First-principles data

Compound, Symmetry, Functional, Formation energy [eV per atom]
Ag3AsS4, "Pmn21, orthorhombic", r2SCAN meta-GGA, -0.2